Calculated properties

* IrNi (R-3m): PBEsol density 16.73 g/cm³, mean distance to the nearest neighbour 2.561 Å, lattice constant a 2.644 Å, lattice constant c 12.34 Å, mean distance from the Ni site to its 12 nearest neighbours 2.603 Å
* tetragonal CuGe2Pb3O6 (P4mm, #99): PBE (remark: doubtful) density of states within about 0.4 eV of the Fermi level 0.126 states/eV per atom, spin polarisation near the Fermi level -3.22 %
* tetragonal NaMgAs (P4/nmm, #129), +1.2% biaxial strain in the (001) plane: SevenNet-0+D3(BJ) (machine-learned potential) energy relative to the unstrained cell 1.165 meV/atom, mean in-plane stress, positive in tension 0.699 GPa
* tetragonal Sc2MnS4Cl2 (I4/mmm, #139): PBE (remark: doubtful: the average over energy may be far from the value at the Fermi level itself, and can even change the other way) spin polarisation near the Fermi level 93.83 %
* tetragonal Sc3In2N5 (I4/mmm, #139), +1% biaxial strain in the (001) plane: HSE06 (remark: doubtful: the k-points may have missed a band edge, or a crossing of bands) computed band gap 1.44 eV
* tetragonal NbTaC2 (P4/mmm, #123): PBE lattice constant a 3.170 Å, lattice constant c 4.476 Å, density 11.00 g/cm³, mean distance to the nearest neighbour 2.238 Å
* tetragonal Li2HgI4 (P-42m, #111): PBEsol energy of formation -1.03 eV/atom
* tetragonal CsKMgSe2 (P-4m2, #115), at 3 GPa: PBEsol (remark: doubtful) hole mass (harmonic mean over directions) 1.167 m_e